First-principles data

HSE06 predicts that the (11-20) surface of BaMgZn2Ga2 [P-3m1] (8.8 Å film) (remark: doubtful: it includes the strain energy of another functional's geometry) has a surface formation energy of 0.71 J/m2.
PBEsol predicts that the (100) Ta2TiSi2 surface [P4/mbm] (13.2 Å thin film) has a surface formation energy of 3.07 J/m2.
PBEsol gives the (010) Ga3La surface [C2/m] (10.6 Å thin film) a surface formation energy of 1.09 J/m2.
HSE06 gives the (001) PtScMg surface [Pnma] (16.5 Å thin film) (remark: doubtful: it includes the strain energy of another functional's geometry) a surface formation energy of 1.30 J/m2.
BLYP gives the (0001) AlZn3V3 surface [P63/m] (10.9 Å thin film) (remark: doubtful: it includes the strain energy of another functional's geometry) a surface formation energy of 1.30 J/m2.
LDA predicts that the (100) CaKRbH4 surface [I4mm] (11.0 Å thin film) (remark: doubtful: it includes the strain energy of another functional's geometry) has a surface formation energy of 0.37 J/m2.
LDA predicts that the (11-20) surface of Sc2HfIr2 [P-3m1] (8.9 Å film) (remark: doubtful: it includes the strain energy of another functional's geometry) has a surface formation energy of 1.90 J/m2.
r2SCAN gives the (10-10) Ru3Zr2Hf surface [P-3m1] (3.9 Å thin film) a surface formation energy of 2.57 J/m2.